tetragonal AgI [P4/nmm], sheet, 3 layers
functional: PBE+D3(BJ)
ionization potential (IP): 5.45 eV